Task: estimate the r²SCAN+rVV10 with independent particles and HSE06's gap result for Lu₃O₃SCl in R3̄m (gap: HSE06, wavelength: 589, thickness: 500).
Answer: spread of the absorption onset energy E_onset between polarisations 0.55 eV, absorption coefficient at 589 nm 0.00 per μm, electronic contribution to the relative permittivity at the independent-particle level 4.37 and constringence 35.7